[HSEsol] Ir3NiSi2 in P-4m2, no. 115: density of states within about 0.4 eV of the Fermi level = 0.387 states/eV per atom
[hybrid DFT (HSE06)] NiCu in Pmmn: density of states within about 0.4 eV of the Fermi level = 0.309 states/eV per atom, spin polarisation near the Fermi level = -24.87 %, largest spin moment on one atom = 0.931 μB
[DFT (r2SCAN)] Re4CoNiSn6 in Immm, no. 71: density of states within about 0.4 eV of the Fermi level = 0.572 states/eV per atom, highest zone-centre vibration of the computed cell = 224.8 cm⁻¹
[hybrid DFT (HSE06)] V3InC2 in P63/mmc, no. 194: density of states within about 0.4 eV of the Fermi level = 0.425 states/eV per atom, shear modulus (Hill average) = 141.2 GPa, Young's modulus (Hill average) = 345.6 GPa, elastic constant C11 = 418.9 GPa, elastic constant C12 = 106.9 GPa, elastic constant C13 = 117.3 GPa